Compound & Symmetry & System & Theory & Remark & Result \\
\hline
Cd$_4$SiTe$_6$ & Cc, #9 & - & DFT-HSE06 & - & calculated E$_{gap}$ 1.11 eV \\
Pb2Sc7N6 & P63/mmc & (0001) surface & r2SCAN+rVV10 & - & surface energy σ 0.41 J/m2 \\
SmNi4In & F-43m & - & DFT-r2SCAN & 4f levels left out & calculated E$_{gap}$ 0.00 eV \\
GeTa$_2$O$_6$ & Cc, #9 & - & DFT-r2SCAN & - & calculated E$_{gap}$ 2.66 eV \\